* W(110) (bare) against a-Si3N4 terminated by NH2 at 4.3 per nm² and NH at 4.3 per nm², initial uptake of bis(diethylamino)silane after the inhibitor aniline (100 Pa; a full layer wherever it stays), precursor pressure at the surface 10 Pa: transition-state theory on r²SCAN+rVV10 (no better than guessing on published processes) (remark: this method missed its lab check on sticking probabilities; first steps on ideal surfaces, not a film's selectivity; one patch of a glass that a learned potential made; the slab has a lower form; this approach missed its lab check on selectivity; uptake on W(110) may be too high) log10 of the uptake rate on W(110) over that on Si3N4 (150 °C) 13.0, log10 of the uptake rate on W(110) over that on Si3N4 (250 °C) 11.9, log10 of the uptake rate on W(110) over that on Si3N4 (350 °C) 11.2